Computed values

Formula & Case & Theory & Result \\
\hline
the first transition state in the aqueous cleavage of the Si-H bond of Si(SiH3)(OH)2-H (a cluster model of silicon) by NH2O⁻ & 3 further explicit waters, etchant at 1 mol/L, associative path; at this point: Si-O forms and H transfer & ωB97M-V/SMD//B3LYP-D4 & Si-H Wiberg bond order (bond to the leaving group) 0.86; intrinsic atomic orbital charge on the central Si 1.22 e; intrinsic atomic orbital charge on the leaving H -0.21 e; Si-O Wiberg bond order (forming bond) 0.06 \\
intermediate in the aqueous oxidation of the Si-H bond of Si(SiH3)(OH)2-H (a cluster model of silicon) by H2O2 with F⁻ & 3 further explicit waters, etchant at 1 mol/L, its parts already together, multistep oxidation; at this point: adduct & ωB97M-V/SMD//B3LYP-D4 & Si-H Wiberg bond order (bond to the leaving group) 0.85; intrinsic atomic orbital charge on the central Si 1.21 e; intrinsic atomic orbital charge on the leaving H -0.23 e \\
transition state in the aqueous oxidation of the Si-H bond of Si(OSiH3)2(SiH3)-H (a cluster model of silicon's native oxide) by H2O2 with HCl & 3 further explicit waters, etchant at 1 mol/L, its parts already together, one-step oxidation; at this point: Si-O forms, H-O forms, Si-H breaks, O-O breaks and 2 H transfers & ωB97M-V/SMD//B3LYP-D4 & Si-H Wiberg bond order (bond to the leaving group) 0.63; intrinsic atomic orbital charge on the central Si 1.28 e; intrinsic atomic orbital charge on the leaving H -0.14 e; Si-O Wiberg bond order (forming bond) 0.48 \\
second transition state in the aqueous oxidation of the Si-H bond of SiH2(CH3)-H (a cluster model of hydrogen-rich SiC or SiCO) by HO2⁻ & 3 further explicit waters, etchant at 1 mol/L, multistep oxidation; at this point: H-O forms, Si-H breaks, O-O breaks and H transfer & ωB97M-V/SMD//B3LYP-D4 & Si-H Wiberg bond order (bond to the leaving group) 0.53; intrinsic atomic orbital charge on the central Si 0.99 e; intrinsic atomic orbital charge on the leaving H -0.21 e \\